First-principles data

Q: What does revPBE+D3(BJ) give for Rb$_2$Te [P6$_3$/mmc, #194] (under 4.5 GPa)?
A: The hole effective mass m$_h$* harmonically averaged over directions is 0.423 mₑ.

Q: What does DFT (PBE) give for HgPbSe$_2$ [P3m1, #156]?
A: The hole effective mass m$_h$* harmonically averaged over directions is 0.581 mₑ.

Q: What does r2SCAN meta-GGA give for IrO$_4$Ta [P2$_1$/c, #14]?
A: The hole effective mass m$_h$* harmonically averaged over directions is 1.119 mₑ.

Task: estimate the DFT (PBEsol) result for K2CaC2O6 [R-3m] (+4.5% uniaxial strain along [1-100]).
Answer: hole effective mass m$_h$* harmonically averaged over directions 2.397 mₑ, energy difference ΔE with respect to the unstrained lattice 7.326 meV atom⁻¹ and uniaxial tensile stress (negative in compression) 3.827 GPa

Q: What does DFT (PBE) give for ordered Ba$_{0.5}$Sr$_{0.5}$HfO$_3$ [P4/mmm, #123] (+3% shear, axes [110] and [001]) (remark: doubtful)?
A: The hole effective mass m$_h$* harmonically averaged over directions is 1.271 mₑ.

Task: estimate the DFT (PBEsol) result for I$_6$K$_5$Rb [C2/m, #12].
Answer: hole effective mass m$_h$* harmonically averaged over directions 0.989 mₑ, Hill shear modulus 6.03 GPa and E$_{VRH}$ 15.54 GPa

Q: What does DFT (PBE) give for As$_2$CdPb$_2$ [Cmc2$_1$, #36] (+3% shear, axes [100] and [001]) (remark: doubtful)?
A: The hole effective mass m$_h$* harmonically averaged over directions is 0.214 mₑ.

Task: estimate the r2SCAN meta-GGA result for Lu$_4$O$_{12}$Ti$_3$ [R$\bar{3}$, #148] (under 4 GPa).
Answer: hole effective mass m$_h$* harmonically averaged over directions 0.954 mₑ

Q: What does DFT (PBEsol) give for ordered PbHf$_{0.5}$Ti$_{0.5}$O$_3$ [P4mm, #99]?
A: The hole effective mass m$_h$* harmonically averaged over directions is 0.520 mₑ and the structural energy difference relative to the P4/mmm form is -37.84 meV atom⁻¹.

Q: What does DFT-LDA give for an atomically thin sheet of Cl$_3$Ga$_4$N$_3$?
A: The hole effective mass m$_h$* harmonically averaged over directions is 2.128 mₑ.

Task: estimate the DFT (PBE) result for CuF$_3$Mg [P2/m, #10] (remark: doubtful).
Answer: hole effective mass m$_h$* harmonically averaged over directions 2.693 mₑ

Task: estimate the DFT-LDA result for B4 MgO (+3.6% shear, axes [1$\bar{1}$00] and [0001]).
Answer: hole effective mass m$_h$* harmonically averaged over directions 0.990 mₑ

Q: What does PBE+D3(BJ) give for ordered WS$_{1.75}$Se$_{0.25}$ [P3m1, #156] (+1.8% shear, axes [1$\bar{1}$00] and [0001])?
A: The hole effective mass m$_h$* harmonically averaged over directions is 0.813 mₑ, the energy difference ΔE with respect to the unstrained lattice is 0.388 meV atom⁻¹ and the shear stress is 0.398 GPa.

Task: estimate the DFT (PBEsol) result for ordered Sn$_{0.5}$Si$_{0.5}$O$_2$ [Cmmm, #65] (under 3 GPa).
Answer: hole effective mass m$_h$* harmonically averaged over directions 1.356 mₑ

Task: estimate the DFT (PBEsol) result for cubic O$_3$SrZr [Pm$\bar{3}$m, #221] (remark: doubtful).
Answer: hole effective mass m$_h$* harmonically averaged over directions 1.230 mₑ

Task: estimate the DFT (PBE) result for anatase-type SnO2 [I41/amd] (remark: doubtful).
Answer: hole effective mass m$_h$* harmonically averaged over directions 3.307 mₑ

Task: estimate the DFT (PBE) result for BiS$_2$ [C2/m, #12] (+1.6% strain along [100], no Poisson relaxation) (remark: doubtful).
Answer: hole effective mass m$_h$* harmonically averaged over directions 0.399 mₑ

Q: What does DFT (PBE) give for Sc2InN3 [P-3m1]?
A: The hole effective mass m$_h$* harmonically averaged over directions is 0.410 mₑ, the Hill shear modulus is 114.4 GPa, the E$_{VRH}$ is 285.0 GPa, the single-crystal elastic constant C11 is 374.6 GPa and the single-crystal elastic constant C12 is 103.5 GPa.

Q: What does r2SCAN meta-GGA give for LaTaN2O [Fmmm] (+1% uniaxial strain along [010]) (remark: doubtful)?
A: The hole effective mass m$_h$* harmonically averaged over directions is 0.321 mₑ.

Q: What does DFT (PBE) give for GeSiO4 [C2221] (+3.6% shear strain between [010] and [100])?
A: The hole effective mass m$_h$* harmonically averaged over directions is 2.720 mₑ, the energy difference ΔE with respect to the unstrained lattice is 1.595 meV atom⁻¹ and the shear stress is 0.945 GPa.

Q: What does optB86b-vdW give for InGa3Se2S2 [P3m1]?
A: The hole effective mass m$_h$* harmonically averaged over directions is 0.279 mₑ.

Task: estimate the PBE+D3(BJ) result for ordered W$_{0.5}$Mo$_{0.5}$Se$_{1.5}$Te$_{0.5}$ [P3m1, #156] (biaxial ε$_∥$ = -1%, (0001) plane).
Answer: hole effective mass m$_h$* harmonically averaged over directions 1.933 mₑ, energy difference ΔE with respect to the unstrained lattice 2.999 meV atom⁻¹ and average in-plane stress (σ$_{xx}$ + σ$_{yy}$)/2 (tensile > 0) -2.184 GPa

Q: What does DFT-LDA give for Al$_3$BiO$_6$ [R3, #146]?
A: The hole effective mass m$_h$* harmonically averaged over directions is 1.609 mₑ, the Hill shear modulus is 101.4 GPa, the E$_{VRH}$ is 258.4 GPa, the single-crystal elastic constant C11 is 368.6 GPa and the single-crystal elastic constant C12 is 146.2 GPa.

Task: estimate the PBE+D3(BJ) result for Ga2InP2As [Imm2].
Answer: hole effective mass m$_h$* harmonically averaged over directions 0.148 mₑ